crystal, space group, case, theory, remark, result
Hf₃Co₂CuInSb₂, No. 156, -, r²SCAN, -, crystal density 10.63 g/cm3; cohesive energy Ec 4.95 eV per atom
Hf₇Nb₂N₉, No. 107, neutral N vacancy (VN), r²SCAN, -, total magnetic moment change ΔM upon vacancy formation 0.00 μB
WCoSi, No. 40, "(131) facet, spin-paired calculation", r²SCAN, -, γ_surf 3.12 J m-2
indium tungstate (In₂W₃O₁₂), No. 60, -, HSE06, -, calculated smallest direct gap 6.18 eV
K₃PtO₄, No. 58, -, r²SCAN, the crystal is unstable, decomposition energy per O₂ released -0.37 eV per molecule
FeRhAl₂, No. 139, (112) facet, r²SCAN, -, work function φ 4.73 eV
Y₂CdGa₃Ge, No. 11, (112) facet, r²SCAN, -, work function φ 4.07 eV
LiBi4S7, P-3m1, (0001) surface, r2SCAN+rVV10, -, γ_surf 0.15 J m-2
TiTa₈N, No. 129, -, r²SCAN, -, magnetization M 0.00 μB/atom
CuSn₂As₃, No. 9, -, r2SCAN+rVV10, -, energy cost of the most favourable interchange of two atoms of different species 0.81 eV
SrAu2F8, P4/nnc, -, HSE06, -, calculated electronic band gap 4.40 eV
Ta₁₆CuGe₄C₈Se₈, No. 160, -, r²SCAN, -, calculated electronic band gap 0.00 eV
WP₁₂O₂₄, No. 2, -, r²SCAN, -, modulus of elasticity in shear 37 GPa; Young modulus 83 GPa
LaMg2Zn4, I4/mmm, (101) surface, r²SCAN, -, γ_surf 0.94 J m-2
Ra2Ba2O(O2)3, C2/m, (101) surface, r2SCAN+rVV10, the crystal distorts in a learned potential, electron affinity (semilocal DFT) 1.33 eV; ionization energy (IE) calculated with a semilocal XC functional 4.33 eV
TaWS, No. 129, -, vdW-DF3-opt2, -, volume 16.3 Å³/atom
Sr₆Ru₅O₁₈, No. 143, -, r²SCAN, -, ΔEf -2.06 eV per atom
Zr₄O, No. 148, -, r²SCAN, -, volume 19.1 Å³/atom
TaWMo, No. 107, -, r²SCAN, -, volume 16.4 Å³/atom
TlBa₂Ga₃Te₂Se₆, No. 10, (011) facet, r²SCAN, -, γ_surf 0.22 J m-2
Rb₂Ba₃Si₄Te₄O₂₄, No. 148, -, r2SCAN+rVV10, -, modulus of elasticity in shear 54 GPa; Young modulus 139 GPa
La6Cu7Sb8, R3, -, r²SCAN, -, crystal density 7.52 g/cm3; decomposition energy (negative if stable) 80 meV per atom; cohesive energy Ec 4.22 eV per atom; Fermi-level density of states 0.28 per eV per atom
Cu₄SiP₁₁, No. 81, (110) facet, r²SCAN, -, γ_surf 0.82 J m-2
ordered Hf₀.₂₅Zr₀.₇₅MnSi, No. 6, -, r²SCAN, -, volume 16.1 Å³/atom